orthorhombic Mg2HgSTe2 (Imm2, orthorhombic)
functional: DFT-PBEsol
polycrystalline shear wave velocity: 1.607 km/s
Debye temperature (elastic): 173.4 K

V3Ag (Cmmm)
functional: HSE12s
remark: doubtful: it relaxed to a cell whose proportions differ from the given one's by over 8%
polycrystalline shear wave velocity: 2.459 km/s
Debye temperature (elastic): 342.0 K

Ta6AgAu3 (Amm2)
functional: EAM (force field)
remark: doubtful: it relaxed to a cell whose proportions differ from the given one's by over 8%
polycrystalline shear wave velocity: 1.653 km/s
Debye temperature (elastic): 210.7 K

orthorhombic Ga3NP2 (Imm2, orthorhombic)
functional: DFT-r2SCAN
polycrystalline shear wave velocity: 3.822 km/s
Debye temperature (elastic): 491.8 K

PtCu3 (Cmmm)
functional: DFT-r2SCAN
polycrystalline shear wave velocity: 2.249 km/s
Debye temperature (elastic): 323.0 K